DFT results

ZnGeP$_{2}$ [P$\bar{4}$m2] / DFT-r2SCAN / √⟨u_c²⟩ of Zn at 298 K: 0.091 Å / u$_{rms}$ of Zn perpendicular to c at 298 K: 0.092 Å / √⟨u_c²⟩ of Ge at 298 K: 0.080 Å / u$_{rms}$ of Ge perpendicular to c at 298 K: 0.078 Å / √⟨u_c²⟩ of P at 298 K: 0.079 Å / u$_{rms}$ of P perpendicular to c at 298 K: 0.080 Å
K$_{2}$(HCO$_{3}$)F·H$_{2}$O [P2$_{1}$/m] / DFT-r2SCAN / √⟨u_a²⟩ of C at 298 K: 0.134 Å / root mean square displacement (RMSD) of C along the crystallographic b axis at 298 K: 0.162 Å / √⟨u_c²⟩ of C at 298 K: 0.138 Å / √⟨u_a²⟩ of O at 298 K: 0.145 Å / root mean square displacement (RMSD) of O along the crystallographic b axis at 298 K: 0.222 Å / √⟨u_c²⟩ of O at 298 K: 0.150 Å
AgScF$_{4}$ [P2$_{1}$/c] / DFT-r2SCAN / √⟨u_a²⟩ of F at 298 K: 0.153 Å / root mean square displacement (RMSD) of F along the crystallographic b axis at 298 K: 0.153 Å / √⟨u_c²⟩ of F at 298 K: 0.146 Å
Sc3GaO [Cmcm] / DFT-r2SCAN / √⟨u_a²⟩ of Sc at 298 K: 0.072 Å / root mean square displacement (RMSD) of Sc along the crystallographic b axis at 298 K: 0.076 Å / √⟨u_c²⟩ of Sc at 298 K: 0.072 Å / √⟨u_a²⟩ of Ga at 298 K: 0.099 Å / root mean square displacement (RMSD) of Ga along the crystallographic b axis at 298 K: 0.078 Å / √⟨u_c²⟩ of Ga at 298 K: 0.075 Å
MgZrWO6 [P42nm] / DFT-r2SCAN / √⟨u_c²⟩ of O at 298 K: 0.072 Å / u$_{rms}$ of O perpendicular to c at 298 K: 0.079 Å
BaWO4 [P21/c] / DFT-r2SCAN / √⟨u_a²⟩ of Ba at 298 K: 0.091 Å / root mean square displacement (RMSD) of Ba along the crystallographic b axis at 298 K: 0.093 Å / √⟨u_c²⟩ of Ba at 298 K: 0.106 Å / √⟨u_a²⟩ of W at 298 K: 0.073 Å / root mean square displacement (RMSD) of W along the crystallographic b axis at 298 K: 0.070 Å / √⟨u_c²⟩ of W at 298 K: 0.073 Å
CoCrSbO$_{6}$ [P4$_{2}$nm] / r2SCAN+U / √⟨u_c²⟩ of O at 298 K: 0.060 Å / u$_{rms}$ of O perpendicular to c at 298 K: 0.071 Å
CaMg$_{2}$Rh [Pnma] / DFT-r2SCAN / √⟨u_a²⟩ of Rh at 298 K: 0.095 Å / root mean square displacement (RMSD) of Rh along the crystallographic b axis at 298 K: 0.102 Å / √⟨u_c²⟩ of Rh at 298 K: 0.108 Å
Ba$_{3}$CrSn$_{2}$O$_{9}$ [C2/m] / r2SCAN+U / √⟨u_a²⟩ of Ba at 298 K: 0.070 Å / root mean square displacement (RMSD) of Ba along the crystallographic b axis at 298 K: 0.070 Å / √⟨u_c²⟩ of Ba at 298 K: 0.070 Å / √⟨u_a²⟩ of Cr at 298 K: 0.056 Å / root mean square displacement (RMSD) of Cr along the crystallographic b axis at 298 K: 0.058 Å / √⟨u_c²⟩ of Cr at 298 K: 0.058 Å
orthorhombic SiS$_{2}$ [Ibam] / r2SCAN+rVV10 / √⟨u_a²⟩ of Si at 298 K: 0.169 Å / root mean square displacement (RMSD) of Si along the crystallographic b axis at 298 K: 0.164 Å / √⟨u_c²⟩ of Si at 298 K: 0.101 Å / √⟨u_a²⟩ of S at 298 K: 0.185 Å / root mean square displacement (RMSD) of S along the crystallographic b axis at 298 K: 0.182 Å / √⟨u_c²⟩ of S at 298 K: 0.125 Å
Sr3US6 [R-3c] / r2SCAN+rVV10 / √⟨u_c²⟩ of Sr at 298 K: 0.113 Å / u$_{rms}$ of Sr perpendicular to c at 298 K: 0.108 Å / √⟨u_c²⟩ of U at 298 K: 0.089 Å / u$_{rms}$ of U perpendicular to c at 298 K: 0.078 Å / √⟨u_c²⟩ of S at 298 K: 0.113 Å / u$_{rms}$ of S perpendicular to c at 298 K: 0.113 Å
CrVO4-type InPO$_{4}$ / DFT-r2SCAN / √⟨u_a²⟩ of O at 298 K: 0.087 Å / root mean square displacement (RMSD) of O along the crystallographic b axis at 298 K: 0.088 Å / √⟨u_c²⟩ of O at 298 K: 0.084 Å
BaGaF$_{5}$ [P2$_{1}$2$_{1}$2$_{1}$] / DFT-r2SCAN / √⟨u_a²⟩ of Ba at 298 K: 0.104 Å / root mean square displacement (RMSD) of Ba along the crystallographic b axis at 298 K: 0.098 Å / √⟨u_c²⟩ of Ba at 298 K: 0.092 Å / √⟨u_a²⟩ of Ga at 298 K: 0.090 Å / root mean square displacement (RMSD) of Ga along the crystallographic b axis at 298 K: 0.087 Å / √⟨u_c²⟩ of Ga at 298 K: 0.080 Å
BaC$_{2}$S$_{2}$O$_{6}$F$_{6}$ [C2/c] / r2SCAN+rVV10 / √⟨u_a²⟩ of S at 298 K: 0.140 Å / root mean square displacement (RMSD) of S along the crystallographic b axis at 298 K: 0.122 Å / √⟨u_c²⟩ of S at 298 K: 0.131 Å / √⟨u_a²⟩ of O at 298 K: 0.177 Å / root mean square displacement (RMSD) of O along the crystallographic b axis at 298 K: 0.147 Å / √⟨u_c²⟩ of O at 298 K: 0.150 Å
Ba3Pt2ZrO9 [P63/mmc] / DFT-r2SCAN / √⟨u_c²⟩ of Ba at 298 K: 0.105 Å / u$_{rms}$ of Ba perpendicular to c at 298 K: 0.085 Å / √⟨u_c²⟩ of Pt at 298 K: 0.055 Å / u$_{rms}$ of Pt perpendicular to c at 298 K: 0.058 Å / √⟨u_c²⟩ of Zr at 298 K: 0.060 Å / u$_{rms}$ of Zr perpendicular to c at 298 K: 0.062 Å
Na$_{2}$BeGeO$_{4}$ [P2$_{1}$/c] / DFT-r2SCAN / √⟨u_a²⟩ of Na at 298 K: 0.090 Å / root mean square displacement (RMSD) of Na along the crystallographic b axis at 298 K: 0.115 Å / √⟨u_c²⟩ of Na at 298 K: 0.125 Å / √⟨u_a²⟩ of Be at 298 K: 0.079 Å / root mean square displacement (RMSD) of Be along the crystallographic b axis at 298 K: 0.079 Å / √⟨u_c²⟩ of Be at 298 K: 0.078 Å